Calculated properties

crystal	space group	case	functional	result
IrLaP	I4_1md	-	PET-OMat-S (machine-learned potential)	lowest optical phonon at the zone centre (negative if imaginary) 64.18 cm⁻¹
ScTlS2	R-3m	-	PET-MAD-S 1.6 (machine-learned potential)	lowest optical phonon at the zone centre (negative if imaginary) 47.22 cm⁻¹; mean lattice thermal conductivity at 300 K 2.141 W/(m K); lattice thermal conductivity across the c axis at 300 K 2.842 W/(m K); lattice thermal conductivity along the c axis at 300 K 0.738 W/(m K); mean lattice thermal conductivity at 300 K with a single isotope of each element 2.148 W/(m K)
SnMo3S6Se2	P3m1	-	rVV10	lowest optical phonon at the zone centre (negative if imaginary) 13.23 cm⁻¹
ZnAgNi2	P4/mmm	-	LDA	lowest optical phonon at the zone centre (negative if imaginary) 152.4 cm⁻¹
Ga3BP4	R3m	-	r2SCAN	lowest optical phonon at the zone centre (negative if imaginary) 73.48 cm⁻¹
Ag2Ba2SeTeF2	P4mm	+1.5% isotropic strain within the (100) plane	HSE06	lowest optical phonon at the zone centre (negative if imaginary) 42.83 cm⁻¹
Ru2Si	Fm-3m	-	r2SCAN	lowest optical phonon at the zone centre (negative if imaginary) 193.3 cm⁻¹
WNbSSe3	P3m1	+0.8% isotropic strain within the (0001) plane	rVV10	lowest optical phonon at the zone centre (negative if imaginary) 20.55 cm⁻¹
ordered Hg0.25Cd0.75S0.5Te0.5	P3m1	-	MACE-MPA-0 (machine-learned potential)	lowest optical phonon at the zone centre (negative if imaginary) 22.91 cm⁻¹
Al2ScPd3	P4/mmm	-	PET-OMAD-S (machine-learned potential)	lowest optical phonon at the zone centre (negative if imaginary) 78.35 cm⁻¹
La2BaO4	Cmcm	-	r2SCAN	lowest optical phonon at the zone centre (negative if imaginary) 30.60 cm⁻¹
digallium pentatelluride	I4/m	-	LDA	lowest optical phonon at the zone centre (negative if imaginary) 61.31 cm⁻¹
Ga2TeS	P-3m1	-	HSE06+D3	lowest optical phonon at the zone centre (negative if imaginary) 13.14 cm⁻¹
In2Sn3AgAu2	C222	lattice parameters set to Au2Ni3AgIn2 values	PBEsol	lowest optical phonon at the zone centre (negative if imaginary) 62.76 cm⁻¹
AlBaNaH6	F-43m	-	PBEsol	lowest optical phonon at the zone centre (negative if imaginary) 105.2 cm⁻¹; mean electronic relative permittivity 4.231; long-wavelength refractive index (mean over directions) 2.057; birefringence (extraordinary less ordinary index) 0.000
Sn2PtNi	P-3m1	-	r2SCAN	lowest optical phonon at the zone centre (negative if imaginary) 118.0 cm⁻¹